DFT results

compound	symmetry	system	theory	result
AgAuSe2	C2/m	-	vdW-DF3-opt1	D(E) averaged from about 0.2 eV below to about 0.2 eV above E_F 0.211 states/eV per atom; mean magnitude of the group velocity on the Fermi surface 4.703 10⁵ m/s
HfNb5N6	P-6m2	-	BLYP	D(E) averaged from about 0.4 eV below to about 0.4 eV above E_F 0.248 states/eV per atom
HfV2Si6	C222	-	PBEsol	V/N 13.6 Å^3/atom
Na2LiAlI4	I4/mmm	-	r2SCAN	computed energy gap 1.25 eV
NaAg3Br3I	P4/mmm	-	PET-OMAD-S (machine-learned potential)	K_0 40 GPa
scheelite scandium orthovanadate	-	(001) in-plane biaxial strain of -0.75%	r2SCAN	out-of-plane strain normal to (001) 0.723 %
LaOsSi3	I4mm	-3% biaxial strain in the (001) plane, other dimensions held	HSE06	lowest zone-center optical phonon frequency (negative if imaginary) 137.9 cm-1
Cd2Zn2S3Se	Cmm2	-	LDA	V/N 21.8 Å^3/atom
Al3GaPAsSb2	Amm2	-	PBEsol	formation energy per atom -0.24 eV/atom
gamma′-Co3Al	-	-	LDA	magnetic moment per atom 0.99 μB/atom
Mo4GaC2As	P-6m2	-	PBEsol	V/N 13.1 Å^3/atom
Ta4SiC2As	P-6m2	-	PET-OMat-S (machine-learned potential)	single-crystal elastic constant C44 162.9 GPa; isotropic Poisson ratio (VRH) 0.267; polycrystalline longitudinal sound velocity 5.386 km/s; isotropic aggregate V_S 3.038 km/s; Debye temperature Θ_D from the average sound velocity 416.0 K